rev-vdW-DF2 run on Pt(CH3)(CO)2 adsorbate on Pt(111) (remark: a ligand is bound by another atom than usual) finished: nearest-neighbor distance from adsorbate Pt to surface Pt = 2.73 Å, d_min(C–Pt), adsorbate C to surface Pt = 2.04 Å, maximum Pt-C bond length within the adsorbate = 2.06 Å, maximum C-H bond length within the adsorbate = 1.10 Å, maximum C-O bond length within the adsorbate = 1.23 Å, Pt-O bond length of the adsorbed species = 2.33 Å
harmonic transition-state theory on r²SCAN+rVV10//rev-vdW-DF2 run on reaction Ni(CH3CH(CH2)NC(CH3)NCH(CH3)CH3)(iPr-amd)* → Ni(iPr-amd)* + CH3CH(CH2)NC(CH3)NCH(CH3)CH3* on Ni/Si-terminated NiSi(010) (axes b < a < c), iPr-amd: N,N'-diisopropylacetamidinate (remark: the same calculation in rev-vdW-DF2 missed its lab check on barriers; no saddle, as the path falls straight to the products) finished: 300 °C reverse rate constant per site at unit coverages, log10(k/s⁻¹) = -5.1
harmonic transition-state theory on rev-vdW-DF2 run on reaction Co(EtCp)2* → Co(cyclo[C(CHCH3)CHCHCHCH])(EtCp)* + H* on Co(0001) (remark: this method missed its lab check on barriers; an adsorbate's ring lies on the surface, and has nearly left its metal) finished: 300 °C reverse rate constant per site at unit coverages, log10(k/s⁻¹) = -1.6
r²SCAN+rVV10 run on In+Lu co-substituted rocksalt AlN (cation-site fractions: 8.33% In, 8.33% Lu), 0 GPa, Al40In4Lu4N48 quasirandom supercell, single configuration finished: average effective coordination number of N = 5.7, mean bond length at N sites = 2.069 Å
DFT-r2SCAN run on amorphous In-Ga-Zn-O (In:Ga:Zn = 10:1:1), In atom (bonded to 6 O at 2.11 to 2.26 Å), quenched structure 5, no defects (remark: such values missed their lab check, which had only other elements; a learned potential made the glass) finished: ¹¹⁵In quadrupolar coupling constant C_Q = -153 MHz, asymmetry parameter η of the electric field gradient tensor = 0.82
r²SCAN+rVV10 run on HfO2(-111) (monoclinic, fluorinated surface, 18.3 F/nm²), top Hf atom (originally bonded to 6 F; already out on the surface, 6.3 Å from its lattice site) carrying 3 acac (the surface has 3 F fewer), rebuilt surface geometry, in-plane cell area 1.31 nm² (remark: crowded by its periodic images; the surface has many rebuilt forms, and lower ones may exist; the surface is metastable, as it has a lower form) finished: Bader net atomic charge (NAC) of Hf = 2.83 e, sum of the Bader charges of the ligands = -1.81 e, outward displacement of the Hf atom = -0.03 Å, shortest hafnium–surface bond length = 2.10 Å, remaining back-bond count of the Hf atom to the surface = 2
r²SCAN+rVV10 run on (0001) surface of β-Si3N4 bearing 6.0 NH2 and 6.0 NH per square nanometer, band of the Si-N stretch of NH2 bonded to Si (2 modes per cell) at the reacting site after the step N-H* + Mo(NtBu)2(NMe2)2 → N-Mo(NtBu)2(NMe2)* + HNMe2, 1.5 nm² per periodic cell (remark: such values missed their lab check in r2SCAN+rVV10; the product may have lower forms) finished: mean harmonic wavenumber weighted by IR intensity = 847 cm-1, harmonic frequency with H replaced by D = 809 cm-1
LC-ωPBE-D3(BJ)/SMD//B3LYP-D4 with no outer waters run on aqueous conversion of [Sn(NH3)(OH)(H2O)2]⁺ (distorted seesaw, singlet) to [Sn(NH3)(OH)(H2O)3]⁺ (square pyramidal, singlet), H₂O(l) used to balance the equation (remark: not checked against measurements) finished: ΔG° at 25 °C = 18.3 kJ mol⁻¹